According to optB88-vdW//rev-vdW-DF2, SiH2CH3(ads) → SiHCH3(ads) + H(ads) on hexagonal MoSi2(10-11) (Si termination) (remark: not checked against measurements) has a reaction energy relative to isolated adsorbed species, without coadsorbate interactions of -0.36 eV. At the RPBE on r2SCAN+rVV10 geometries level, one Cr atom on free-standing monolayer 1H-MoSe2 with a vacancy of one Mo and three of its Se neighbours (cut from the upper face) (remark: not checked against measurements; leaving the opening costs more) shows an Ea for penetration of the sheet from above, from the landing site of 1.16 eV and a crossing barrier from the lower face to the upper face, with the landed adatom as initial state of 1.16 eV. At the HSE06-D3(BJ)//r2SCAN+rVV10 level, the reaction O-Zr(NMe2)3* + O3 → O-Zr(NMe2)2(NMeCH2-OOOH)* (oxidant's insertion; following O-H* + Zr(NMe2)4 → O-Zr(NMe2)3* + HNMe2; the grafted Zr is bonded to two O of the surface) on hydroxylated monoclinic ZrO2(-111), with 4.5 bridging OH per nm² (1.33 nm² cell) (remark: not checked against measurements; an electron probably moves on adsorption; the surface has already gained unpaired spins) shows an adsorption energy prior to reaction, negative for binding of -1.40 eV. According to RPBE, W at the Rh/TiN coincidence phase boundary with (111) planes facing each other and N-terminated TiN (one solute atom per 1.00 nm², matched at 16:13 surface cells, rotated by 13.9°, TiN strained by -0.4% and -0.4%) (remark: the same calculation in r2SCAN missed its lab check; an idealized interface, with no sites tried inside the TiN) has a change in ideal work of separation per segregant atom, Rice-Wang thermodynamic model, segregant on the TiN fracture surface (negative if embrittling) of 0.97 eV. At the scalar-relativistic Hartree-Fock level, an isolated neutral Sb–Re atom pair (lowest electronic state found, relative to the separate atoms) (remark: not checked against measurements; lacks spin-orbit coupling, which matters here) shows an E_int at R = 1.8 Å of 12.57 eV, an E_int at R = 2 Å of 5.264 eV, an E_int at R = 2.2 Å of 2.000 eV and an E_int at R = 2.4 Å of 0.650 eV. According to rev-vdW-DF2, OSiO(ads) on NbSi2(10-12) with Si termination (remark: this method missed its lab check) has a formation energy referenced to gas-phase H2O, SiH4 and H2 of -2.77 eV. According to PBEsol, wurtzite-type GaN with strontium substituted on 12.5% and germanium on 12.5% of the cation sites (stress-free, one quasi-random Ga36Sr6Ge6N48 cell) (remark: not checked against measurements; the gap is narrow, which makes responses unsure) has a κ⊥ (static, perpendicular to c, fixed strain) of 11.89 and a clamped static relative permittivity along the c axis of 12.77. At the r2SCAN level, interstitial O atom in a TiN(001)/amorphous HfO2/TiN(001) structure with 5.2 O/nm² added (1.8 Å from the electrode's outer plane at interface 2, 8.6×10¹³ per cm²) (remark: one site in one model; the defect moves or rebonds away from this site) shows a number of electrons donated to the metal gate by the defect, Bader partitioning of -0.90, a d(O–Ti), shortest bond of the O atom of 1.8 Å and a net atomic charge of O from Bader analysis of -1.21 e. At the r2SCAN level, an O atom (bonded to 1 In, 1 Ga and 1 Zn; 3.29 Å from the defect) at interstitial H (charge -1; as a hydroxyl; nearest metals Zn at 2.6 Å, In at 2.7 Å, Ga at 2.7 Å, Zn at 2.8 Å and Ga at 2.9 Å) in low-density a-InGaZnO4 (ρ = 4.75 g/cm³) (remark: such values missed their lab check; a learned potential made the glass; metals trap two of the electrons, and in HSE06 such forms are almost never as stable as charge +1; includes a lasting rearrangement of the glass) shows an electric quadrupole coupling constant C_Q of the O-17 nucleus of 5.08 MHz and a η (EFG) of 0.58. According to r2SCAN, brittle cleavage parallel to the (111) crystallographic plane of NiSi2 in No. 225 (fluorite-type structure, cut between atomic planes 1.55 Å apart, with Si outermost on both sides) has a cleavage stress σ at an opening of 0.15 Å (unrelaxed) of 17.1 GPa, a cleavage stress σ at an opening of 0.3 Å (unrelaxed) of 23.6 GPa, a cleavage stress σ at an opening of 0.39 Å (unrelaxed) of 24.7 GPa, a cleavage stress σ at an opening of 0.45 Å (unrelaxed) of 24.1 GPa, a cleavage stress σ at an opening of 0.6 Å (unrelaxed) of 20.7 GPa and a cleavage stress σ at an opening of 0.8 Å (unrelaxed) of 15.4 GPa. According to PBE0-D3(BJ)//ωB97X-D3(BJ), the gas-phase dissociative ionization e⁻ + BH3(py) → BH2(py)⁺ + H + 2 e⁻ (py: pyridine) (remark: not checked against measurements) has a thermochemical onset at 0 K of 9.00 eV. According to harmonic transition-state theory on optB88-vdW//rev-vdW-DF2, the reaction MoOCl4* + Si* → MoOCl3* + SiCl* on Mo(110) precovered with 10.7 Si per nm² (1.12 nm² cell) (remark: the same calculation in rev-vdW-DF2 missed its lab check on clean surfaces' barriers; the surface itself rearranges; an adsorbed state may be short-lived; it may split as it lands; a ligand has nearly left the adsorbed molecule; only an estimate, as no saddle converged; may be too fast, as any rise to the separated fragments isn't counted) has a log10 of the forward rate coefficient in s⁻¹ per surface site at 200 °C, for unit coverages of the reactants of 4.5, a log10 of the forward rate coefficient in s⁻¹ per surface site at 300 °C, for unit coverages of the reactants of 5.8 and a log10 of the forward rate coefficient in s⁻¹ per surface site at 400 °C, for unit coverages of the reactants of 6.8. At the r2SCAN ΔSCF level, a substitutional Ge impurity at the Si site in beta-Si3N4 (charge 0, atom: Si with 4 N at 1.72 to 1.74 Å, 3.1 Å from the defect) (remark: such values missed their lab check; the frozen core may make Si's shifts 10 to 20% too large) shows a ΔBE(Si 2p) vs. defect-free bulk of -0.06 eV, an initial-state component of the silicon 2p XPS chemical shift, referenced to the defect-free host of -0.05 eV and a final-state term of the Si 2p CLS (referenced to the defect-free bulk) of -0.01 eV. At the transition-state theory on r2SCAN+rVV10 level, the reaction Si-Si + NH3 → Si-NH2 + H-Si of one molecule with one Si-Si bond in hydrogenated amorphous silicon carbide (SiC:H) with 42% H (modelled as Si40C44H60) (at one 2.21 Å bond picked as typical, with the attacked Si bonded to 1 H, 2 C and 1 Si, and the leaving Si to 3 C and 1 Si at angles of 88°, 100° and 115° to the bond) (remark: not checked against measurements; the glass is a bond-switching model; other bonds change too; the attacked bond doesn't fully break; no tunnelling or back reaction) shows a pre-exponential factor including the ZPE term at 25 °C (log10 of the value in s⁻¹) of 13.3, a log10(k/s⁻¹) at 400 °C, with the molecule already next to the bond of -10.1, a decadic logarithm of the rate in s⁻¹, normalised per bond, with the dissolved molecules in equilibrium with 1 bar of gas at 400 °C of -16.6, a pre-exponential factor including the ZPE term at 400 °C (log10 of the value in s⁻¹) of 12.2, a log10(k/s⁻¹) at 900 °C, with the molecule already next to the bond of -0.9 and a decadic logarithm of the rate in s⁻¹, normalised per bond, with the dissolved molecules in equilibrium with 1 bar of gas at 900 °C of -7.3. According to rev-vdW-DF2, atomic P adsorbed on Si-terminated MnP-type RhSi(011) (axes b < a < c) (remark: this method missed its lab check) has a ΔE_form (ref. PH3(g) and H2(g)) of -0.87 eV. At the HSE06-D3(BJ)//r2SCAN+rVV10 with a ωB97M-V cluster correction level, the etch step (*Si)2(*SiF)Si• + HBr(g) → (*Si)2(*SiF)SiBr + H(g) (the dangling bond taking Br from HBr) on Si(100) 2×1 with both atoms of every dimer bearing one F (1.18 nm² cell) (remark: not checked against measurements) shows a pre-reaction adsorption energy, negative for a bound state of -0.31 eV, a reaction energy from the separated reactants to the separated products of 0.23 eV, an E(adsorbed products) − E(separated reactants) of 0.27 eV and a product desorption energy of -0.04 eV. According to r2SCAN on HSE06 geometries, C on Al's site in wurtzite AlN in P63mc (charge 0, spin 1/2, about Cs symmetry, nucleus: Al with 4 N at 1.85 to 1.99 Å, 3.06 Å from the atom with the most spin, mean of 2 alike) (remark: the isotropic part lacks core polarization) has an isotropic hyperfine parameter a for ²⁷Al of 15.7 MHz and an axial part b of the aluminum-27 hyperfine interaction (A∥ = A_iso + 2b) of 1.46 MHz. According to PBEsol, rutile-structured TiO2 with Ti-site co-substitution of 2 Al and 2 Ta per 8-f.u. supercell (lowest arrangement found, stress-free, space group Imma, the ideal rutile cell's axes a ≤ b, single domain at 0 K and fixed strain) (remark: the same calculation in r2SCAN+rVV10 missed its lab check; undoped rutile TiO2 comes out much too soft) has an average total (electronic + ionic) dielectric constant of 71.2, a static dielectric constant along a of 48.1, a static dielectric constant along b of 48.1 and an εc(0) of 118. At the HSE06+D3(BJ)//r2SCAN+rVV10 level, a cluster of 6 Ir atoms on α-cristobalite SiO2(101) terminated by 2.4 OSi(CH3)3 and 2.4 OH groups per square nanometer (unreacted with the surface) (remark: the same calculation in r2SCAN+rVV10 missed its lab check; may include a change of the surface itself; an atom lies within the surface; rests on an intact structure that is metastable against reacting with the surface; the flat form isn't level) shows an energy of the heaped or upright form less the flat-lying form of -1.03 eV. At the ωB97M-V//ωB97X-D3(BJ) level, the gas-phase dissociation SH(NEtMe) → S(NEtMe) + H (remark: not checked against measurements) shows a bond dissociation energy at 0 K of 2.91 eV. At the LAK on r2SCAN geometries level, an O atom (bonded to 3 Ga; 2.80 Å from the defect) at an O vacancy holding two H (charge +2; as one H on metal and a hydroxyl; the missing O was bonded to 2 Ga and 2 Zn; nearest metals Ga at 1.8 Å, Zn at 2.2 Å, Ga at 2.3 Å, Zn at 2.5 Å and Ga at 3.2 Å) in a-Ga-Zn-O (cation ratio Ga:Zn = 5:1) (remark: such values missed their lab check; a learned potential made the glass) shows an electric quadrupole coupling constant C_Q of the O-17 nucleus of 6.02 MHz. At the HSE06 on r2SCAN geometries level, an O atom (bonded to 1 In, 1 Ga and 1 Zn; 1.50 Å from the defect) at interstitial H (charge -1; as a hydroxyl; nearest metals Zn at 2.5 Å, Ga at 2.5 Å, Zn at 2.5 Å, In at 2.6 Å and In at 2.8 Å) in a-In–Ga–Zn–O with cation ratio In:Ga:Zn = 3:1:1 (remark: such values missed their lab check; a learned potential made the glass; it may ionize in a larger cell; metals trap two of the electrons, and in HSE06 such forms are almost never as stable as charge +1; includes a lasting rearrangement of the glass) shows an electric quadrupole coupling constant C_Q of the O-17 nucleus of 4.25 MHz. At the RPBE ΔSCF on r2SCAN+rVV10 geometries level, a C atom (in CH3Ga; bonded to 3 H and Ga) of reacted GaMe3 (split into CH3Ga (on Ru) and 2 × CH3 (on Ru)) on clean (0001) surface of ruthenium (coverage 0.99 per nm²) (remark: not checked against measurements; other products may be lower) shows a work-function-corrected C 1s BE shift (adsorbate-free surface Φ added) relative to C coordinated to 3 H and one Ga in trimethylgallium (TMG) vapor of -0.89 eV. According to PBEsol on r2SCAN geometries, an Rh atom occupying an Ru site in amorphous Ru50Zr50 (mean over sites) (remark: the same calculation in r2SCAN missed its lab check; a learned potential made the glass; sites were chosen for an easy hop of the host's atom) has a Q − Q_self for the vacancy hop, with Ru as the self-diffusing atom (barrier difference less binding) of -0.07 eV. According to HSE06 on r2SCAN geometries, an In atom (bonded to 5 O; to 6 O without the defect; 2.74 Å from the defect) at an O vacancy (charge +2; the missing O was bonded to 3 In and 1 Ga; nearest metals In at 2.0 Å, In at 2.4 Å, In at 2.7 Å, Ga at 2.9 Å and In at 3.2 Å) in a-In–Ga–Zn–O with cation ratio In:Ga:Zn = 4:2:3 (remark: such values missed their lab check, which had only other elements; a learned potential made the glass) has a C_Q(¹¹⁵In) of 372 MHz. At the r2SCAN level, a substitutional Li impurity at the Ga site next to a substitutional Ge impurity at the Ga site in wurtzite GaN in No. 186 (charge -1, Cs symmetry, local vibrational mode: the 8th highest of 8, in a phonon gap) (remark: its lab check passed, but had no case like this) shows a vibrational frequency in the harmonic approximation of 419 cm-1, a harmonic mode frequency ω (defect Li as ⁶Li instead of ⁷Li) of 427 cm-1 and a ν̃_harm (¹⁴N → ¹⁵N at an N 2.02 Å from the defect Li) of 415 cm-1. At the HSE06 on r2SCAN+rVV10 geometries level, polar orthorhombic (Pca21) ZrO2 with Ca on 3.12% of the cation sites and compensating vacancies on 1.56% of the O sites (clamped to the polar phase's (111) plane at +3% biaxial strain, in its own lowest orientation, one quasi-random Zr31CaO63 cell) (remark: not checked against measurements) shows a calculated bandgap (counting any defect levels) of 5.11 eV. At the vdW-DF2 level, SiH(NMe2)3 adsorbed on bare Pt(111) (coverage 0.94 per nm², reacted: split into SiC6H18N3 (on Pt) and H (on Pt), 1 Si-H bond opened) (remark: the same calculation in r2SCAN+rVV10 missed its lab check; other products may be lower) shows an E_ads for reactive adsorption from the gas phase (negative if exothermic) of -1.67 eV. According to r2SCAN+rVV10, the 5-cation-layer free-standing R3 HfO2(111) slab (indexed on a 5.1 × 5.1 × 5.1 Å cell, with 1 × (OH⁻ added on the positive face and H⁺ added on the negative face) per 44 Å² cell, faces named by its polarization as cut) (remark: not checked against measurements; the film left that phase as it relaxed, and what it became depends on the search) has a mean length of the bonds from OH to its 2 coordinating metal ions at the negative polar termination of 2.18 Å and an average QTAIM charge of OH with 2 cation neighbors at the surface with negative polarization charge of -0.70 e. According to harmonic transition-state theory on r2SCAN+rVV10//rev-vdW-DF2, the surface reaction Co(CH3NC(CH3)NCH2)(Me-amd)(ads) → Co(Me-amd)(ads) + CH3NC(CH3)NCH2(ads) on CoSi(100) (Co/Si termination) (Me-amd: N,N'-dimethylacetamidinate) (remark: the same calculation in rev-vdW-DF2 missed its lab check on barriers; the energy of spin polarization is rev-vdW-DF2's; no saddle, and the path may rise further; the slab's lower magnetic state isn't used) has a log10 kf(200 °C) in s⁻¹ of 6.5, a log10 kf(300 °C) in s⁻¹ of 7.6, a log10 kf(400 °C) in s⁻¹ of 8.4 and a log10 of the reverse rate constant in s⁻¹ at 300 °C, per site at unit coverages of 8.4. According to one-shot HSE06 on r2SCAN+rVV10 orbitals and geometries, a free-standing (001) film of 6 cation layers cut from brookite (Pbca) TiO2 (indexed on a 9.2 × 5.4 × 5.1 Å cell, with 7 H2O taken up on each face per 50 Å² cell) (remark: not checked against measurements; some molecules are loosely bound and turn easily; sensitive to the arrangement of H; the k-mesh can miss a band edge) has a VBM depth below the mean vacuum level of the two faces of 7.61 eV. According to r2SCAN+rVV10, the etch step (*Ge)3GeH + HF(g) + H2O(g) → (*Ge)3GeF + H2(g) + H2O(g) (HF replacing H, with H2O as the proton's relay) on slab of Ge(111) whose top-layer atoms are each capped with one H (1.25 nm² cell) (remark: not checked against measurements) has a total adsorption energy of the two co-adsorbed reactants (negative for exothermic adsorption) of -0.72 eV, a reaction energy from separated reactants to separated products of -0.40 eV, a final-state energy relative to the separated reactants (products still adsorbed) of -0.76 eV and a total desorption energy of the two gaseous products of 0.36 eV.